First-principles data

## CrOsO4 [P21212]
r²SCAN+U results
volume: 10 Å³ per atom